Computed values

monoclinic TmMo$_2$SbO$_9$ (space group C2/c); r2SCAN shifted to the HSE06 gap (remark: 4f levels left out); direct absorption onset at α = 1 μm⁻¹ 4.32 eV; calculated energy difference ΔE (absorption onset minus band gap) 0.12 eV; direct absorption onset at α = 10 μm⁻¹ 4.55 eV; absorption coefficient at 589 nm from direct transitions 0.00 per μm; ideal solar cell efficiency for a 0.5 μm thick absorber with direct absorption only 0.0 %
orthorhombic Mg$_3$Ir$_4$Sn (space group Pmmm); r2SCAN; bulk modulus B 174 GPa
orthorhombic Au$_4$Al$_3$Sn (space group Pmm2); r2SCAN; C$_{abs}$/V of a small sphere in water (400–700 nm) 12 μm²/μm³; C$_{abs}$/V of a small sphere in water (700–1350 nm) 2.9 μm²/μm³
trigonal BaCaGa$_4$O$_8$ (space group P$\bar{3}$1m); r2SCAN; K/μ 2.24; longitudinal wave velocity 5.88 km/s; transverse speed of sound 3.11 km/s; average sound velocity 3.48 km/s; Debye temperature T$_D$ 433 K; minimum phonon thermal conductivity 1.2 W/mK
Gd2Ti4O11 (space group C2/c); r2SCAN; max. atomic-sphere spin moment m$_s$ 6.86 μB; total energy of the lowest non-AM ordering minus that of the lowest AM ordering -0.2 meV per magnetic atom
Sc2TiNbN4 (space group P2/m); r2SCAN; average volume of scandium atoms by Bader partitioning 8.5 Å^3; average volume of titanium atoms by Bader partitioning 8.1 Å^3; average volume of niobium atoms by Bader partitioning 10.9 Å^3; average volume of nitrogen atoms by Bader partitioning 12.2 Å^3
cubic WCr (space group Pm$\bar{3}$m); r2SCAN; ε$_2$ at 0.5 eV excluding the intraband (Drude) term 28; ε$_2$ at 0.75 eV excluding the intraband (Drude) term 47; ε$_2$ at 1 eV excluding the intraband (Drude) term 66; ε$_2$ at 1.25 eV excluding the intraband (Drude) term 57; ε$_2$ at 1.5 eV excluding the intraband (Drude) term 36; ε$_2$ at 2 eV excluding the intraband (Drude) term 29
tetragonal LaMn$_4$Ga$_8$ (space group I4/mmm); r2SCAN; max. atomic-sphere spin moment m$_s$ 3.42 μB; total energy of the lowest non-AM ordering minus that of the lowest AM ordering -31 meV per magnetic atom
tetragonal Y$_5$AuGa$_4$ (space group P4/mmm); r2SCAN; Re ε$_r$ at 633 nm wavelength -3.6; imaginary part of the dielectric constant at a wavelength of 633 nm 26
orthorhombic Sr$_2$Ga$_3$ (space group Fdd2); r2SCAN; E$_{form}$ -0.46 eV per atom
monoclinic Ca$_2$TaMoO$_6$ (space group P2$_1$/m); r2SCAN+U; K/μ 1.98; longitudinal wave velocity 6.84 km/s; transverse speed of sound 3.76 km/s; average sound velocity 4.19 km/s; Debye temperature T$_D$ 541 K; minimum phonon thermal conductivity 1.5 W/mK
tetragonal YbIrGe$_3$ (space group I4mm); r2SCAN; width of the energy range where the principal components of Re ε differ in sign 0.00 eV; avg. Im ε$_{inter}$ for λ from 800 to 2500 nm 42
monoclinic Hf$_2$ZnAl$_2$ (space group C2/m); r2SCAN; ε$_2$ at 3 eV excluding the intraband (Drude) term 13; ε$_2$ at 5 eV excluding the intraband (Drude) term 13
Ba3Mo2O8 (space group C2); r2SCAN+U; calculated volume deformation potential of the minimum direct band gap -1.03 eV; volume dependence of the magnetic moment, ∂ln m/∂ln V 0.07; K 55.5 GPa
NaPuO4 (space group P21/c); r2SCAN shifted to the HSE06 gap; refractive index extrapolated to infinite wavelength 2.09; electronic dielectric constant 4.38; index of refraction at 589 nm 2.20; static electronic birefringence 0.151; birefringence Δn at 589 nm 0.180; V-number 13
monoclinic Y$_3$Si$_2$O$_6$Cl$_5$ (space group C2/m); r2SCAN; 4d orbital population per Y atom (occupied states) 1.2; normalized first moment of the occupied Y 4d projected density of states about the VBM -2.20 eV; 3p orbital population per Si atom (occupied states) 0.9; normalized first moment of the occupied Si 3p projected density of states about the VBM -4.44 eV; 2p orbital population per O atom (occupied states) 5.1; normalized first moment of the occupied O 2p projected density of states about the VBM -2.60 eV